Compound  System  Functional  Remark  Core-level Ru 3d5/2 binding energy (from the Fermi level, calibrated to one measured line) [eV]  Core-level Ru 3d5/2 binding-energy shift (relative to the substrate's own line) [eV]
Ru(0001) slab with an ordered (2×2) overlayer of O adatoms in threefold hcp positions (¼ monolayer)  surface Ru atom (bonded to H, O and 9 Ru; 1.1 Å below the adsorbate-free surface's top heavy atom) beside the adsorbed product of the step H2O → OH* + H* (H2O dissociates at a bond to H), θ = 0.99 nm⁻²  RPBE ΔSCF on r2SCAN+rVV10 geometries  the product may have lower forms  280.04  0.05